Calculated properties

A single nickel impurity atom in Fe2 N1 Zr4 (space group #227) was studied in r2SCAN (remark: it replaces Fe; with a chemical potential of -0.3 eV for the replaced atom), where its solution energy referenced to the solute's elemental chemical potential equals -1.18 eV.
Within r2SCAN, a single aluminum impurity atom in B1 Pd3 (space group #62) (remark: it replaces B; with a chemical potential of -0.56 eV for the replaced atom) is found to have a solution energy referenced to the solute's elemental chemical potential of -1.20 eV.
Dilute F replacing P in florenskyite (TiFeP) was studied in r2SCAN (remark: with a chemical potential of -2.33 eV for the replaced atom), where its solution energy referenced to the solute's elemental chemical potential equals -1.16 eV.
A single niobium impurity atom in As1 Cu1 Si1 Zr1 (space group #129) was studied in r2SCAN (remark: it replaces Zr; with a chemical potential of -2.41 eV for the replaced atom), where its solution energy referenced to the solute's elemental chemical potential equals -1.08 eV.
A dilute Cu solute in W3Fe3N (space group Fd-3m) was studied in r2SCAN (remark: it replaces Fe; with a chemical potential of 0.0 eV for the replaced atom), where its solution energy referenced to the solute's elemental chemical potential equals 0.35 eV.
Within r2SCAN+rVV10, a dilute Co solute in Nb2PdS6 (space group C2/m) (remark: it replaces Pd; with a chemical potential of -0.91 eV for the replaced atom) is found to have a solution energy referenced to the solute's elemental chemical potential of -0.46 eV.
Within r2SCAN, a single vanadium impurity atom in Au1 Ca1 Mg2 (space group #63) (remark: it replaces Mg; with a chemical potential of -0.05 eV for the replaced atom) is found to have a solution energy referenced to the solute's elemental chemical potential of 1.32 eV.
Within r2SCAN, a dilute Bi solute in Ag (space group Fm-3m) (remark: it replaces Ag) is found to have a solution energy referenced to the solute's elemental chemical potential of 0.53 eV, an enthalpy of solution at saturation of 0.53 eV, a volume change of 12.9 Å³ per solute atom and a vacancy–solute binding energy at the most strongly binding neighbor site of 0.26 eV.
A single yttrium impurity atom in Ni1 Pt1 Sn2 Zn3 (space group #194) was studied in r2SCAN (remark: it replaces Sn; with a chemical potential of -0.09 eV for the replaced atom), where its solution energy referenced to the solute's elemental chemical potential equals -1.05 eV.
A dilute Se solute in YSi2 (space group P6/mmm) was studied in r2SCAN (remark: it replaces Si; with a chemical potential of 0.0 eV for the replaced atom), where its solution energy referenced to the solute's elemental chemical potential equals 0.02 eV.
Within r2SCAN, a dilute Si solute in Ba2IrO4 (space group I4/mmm) (remark: it replaces Ir; with a chemical potential of -0.37 eV for the replaced atom) is found to have a solution energy referenced to the solute's elemental chemical potential of -6.22 eV.
A single iron impurity atom in 413 MAX phase AlTi4N3 was studied in r2SCAN (remark: it replaces Al; with a chemical potential of -0.69 eV for the replaced atom), where its solution energy referenced to the solute's elemental chemical potential equals 0.94 eV.
A single yttrium impurity atom in rock salt praseodymium arsenide was studied in r2SCAN+rVV10 (remark: it replaces Pr; with a chemical potential of -3.55 eV for the replaced atom), where its solution energy referenced to the solute's elemental chemical potential equals -3.53 eV.
Within r2SCAN, a dilute Sn solute in BaIr2Al9 (space group P6/mmm) (remark: it replaces Al; with a chemical potential of -0.39 eV for the replaced atom) is found to have a solution energy referenced to the solute's elemental chemical potential of -0.17 eV.
Within r2SCAN, a single sulfur impurity atom in Co1 Ni1 Si4 (space group #123) (remark: it replaces Si; with a chemical potential of -0.32 eV for the replaced atom) is found to have a solution energy referenced to the solute's elemental chemical potential of 1.14 eV.
Within r2SCAN, a single gold impurity atom in NbP (niobium phosphide) (space group #109) (remark: it replaces Nb; with a chemical potential of -2.11 eV for the replaced atom) is found to have a solution energy referenced to the solute's elemental chemical potential of 2.36 eV.
A single antimony impurity atom in Ge3 Nb5 (space group #140) was studied in r2SCAN (remark: it replaces Ge; with a chemical potential of -1.01 eV for the replaced atom), where its solution energy referenced to the solute's elemental chemical potential equals -0.30 eV.
A dilute Al solute in Zr2Ga3 (space group Fdd2) was studied in r2SCAN (remark: it replaces Ga; with a chemical potential of -0.53 eV for the replaced atom), where its solution energy referenced to the solute's elemental chemical potential equals -0.50 eV.
A single ruthenium impurity atom in CuAu-I-type MnIr was studied in r2SCAN (remark: it replaces Ir; with a chemical potential of -0.66 eV for the replaced atom), where its solution energy referenced to the solute's elemental chemical potential equals -0.06 eV.
Within r2SCAN, a single ruthenium impurity atom in C11b molybdenum disilicide (remark: it replaces Mo; with a chemical potential of -1.41 eV for the replaced atom) is found to have a solution energy referenced to the solute's elemental chemical potential of -0.74 eV.
Within r2SCAN, a dilute Si solute in Ti3VN4 (space group Pm-3m) (remark: it replaces Ti; with a chemical potential of -2.86 eV for the replaced atom) is found to have a solution energy referenced to the solute's elemental chemical potential of 0.75 eV.
A dilute Hf solute in hcp Ru (space group P63/mmc) was studied in r2SCAN (remark: it replaces Ru), where its solution energy referenced to the solute's elemental chemical potential equals -0.54 eV, its enthalpy of solution at saturation equals 1.19 eV, its volume change equals 6.3 Å³ per solute atom and its vacancy–solute binding energy at the most strongly binding neighbor site equals 0.39 eV.
Within r2SCAN, a single manganese impurity atom in Se4 V5 (space group #12) (remark: it replaces V; with a chemical potential of 0.0 eV for the replaced atom) is found to have a solution energy referenced to the solute's elemental chemical potential of 0.27 eV.
A single tin impurity atom in Al1 Co2 Si2 (space group #164) was studied in r2SCAN (remark: it replaces Si; with a chemical potential of -0.2 eV for the replaced atom), where its solution energy referenced to the solute's elemental chemical potential equals 1.49 eV.
A dilute B solute on Ge's site in NbGe2 (space group P6222) was studied in r2SCAN (remark: with a chemical potential of -0.07 eV for the replaced atom), where its solution energy referenced to the solute's elemental chemical potential equals 1.52 eV.
Within r2SCAN, a dilute Rh solute in Ta2N (space group P-31m) (remark: it replaces Ta; with a chemical potential of -0.39 eV for the replaced atom) is found to have a solution energy referenced to the solute's elemental chemical potential of 1.75 eV.
Within r2SCAN, dilute C replacing Si in C49 zirconium disilicide (remark: with a chemical potential of -0.01 eV for the replaced atom) is found to have a solution energy referenced to the solute's elemental chemical potential of 2.05 eV.
A single lanthanum impurity atom in Bi1 Cu1 Sr1 (space group #194) was studied in r2SCAN+rVV10 (remark: it replaces Sr; with a chemical potential of -1.85 eV for the replaced atom), where its solution energy referenced to the solute's elemental chemical potential equals -1.53 eV.
A single aluminum impurity atom in Mn3 Sn2 (space group #62) was studied in r2SCAN (remark: it replaces Sn; with a chemical potential of -0.08 eV for the replaced atom), where its solution energy referenced to the solute's elemental chemical potential equals -0.05 eV.
A dilute As solute in CePd2Si2 (space group I4/mmm) was studied in r2SCAN (remark: it replaces Si; with a chemical potential of -1.08 eV for the replaced atom), where its solution energy referenced to the solute's elemental chemical potential equals -1.35 eV.
A single copper impurity atom in Nb1 P1 V1 (space group #62) was studied in r2SCAN (remark: it replaces P; with a chemical potential of -2.75 eV for the replaced atom), where its solution energy referenced to the solute's elemental chemical potential equals -0.40 eV.
Within r2SCAN, a single nickel impurity atom in cubic iron germanide (remark: it replaces Fe; with a chemical potential of -0.1 eV for the replaced atom) is found to have a solution energy referenced to the solute's elemental chemical potential of -0.48 eV.